H1 Pt5 Th3 (space group P-62m, #189)
functional: PBEsol
magnetic moment: 0.0 μB/atom

Sr2AlSbO6 (space group C2/m)
functional: r2SCAN
formation energy: -2.8 eV per atom

barium chloroiodide (BaICl) (space group P4/nmm, #129)
functional: r2SCAN
magnetic moment: 0.0 μB/atom

B1 F4 H3 Zn2 (space group C2, #5)
functional: the Bethe-Salpeter equation (on r2SCAN's bands)
lowest singlet exciton binding energy from the Bethe–Salpeter equation: 1.333 eV
energy of the first bright exciton relative to the lowest singlet exciton: 0.000 meV
splitting between the lowest singlet and the first non-dark singlet: 0.000 meV
total oscillator strength f_tot of the first bright exciton: 4.73 per nm³
oscillator strength of the first bright exciton along its strongest polarization direction: 14.2 per nm³
singlet–triplet energy gap ΔEST: 374.2 meV

Rh1 Sc1 Te1 (space group F-43m, #216)
functional: an optimally tuned hybrid (PBE-based, with a spin-orbit correction)
theoretical direct–fundamental bandgap difference (optimally tuned hybrid functional): 0.00 eV

FLiBe (Li2BeF4) (space group Pnma, #62)
functional: r2SCAN+rVV10
remark: without LO-TO splitting
highest phonon wavenumber at q = 0 (without LO–TO splitting): 919 cm-1

ScTi2B4C (space group R-3m)
functional: PBEsol
theoretical band gap: 0.0 eV

Hg1 La2 Te1 (space group I4/mmm, #139)
functional: r2SCAN+rVV10
formation energy: -1.0 eV per atom

Ba2 O3 (space group P4mm, #99)
functional: r2SCAN
cell volume per atom: 19 Å^3/atom

Ge7 Si5 (space group P31m, #157)
functional: HSE06
theoretical band gap: 0.8 eV

Na1 S3 Ta1 (space group Pnma, #62)
functional: r2SCAN
hole effective mass in the heaviest direction: 0.59 m_0
separation ΔE between the top valence band and the next lower band at the hole band edge: 0.04 eV
minimum interband spacing to the next-higher band over near-edge electron states: 0.00 eV
minimum VB1–VB2 splitting over states near the VBM: 0.00 eV
energy separation between the CBM and the opposite-spin conduction band edge: 0.00 eV
magnitude of the exchange splitting of the valence band edge: 0.00 eV

Hf1 Mo4 Nb1 (space group P4/mmm, #123)
functional: PBEsol
bulk resistivity at room temperature: 6 micro-ohm cm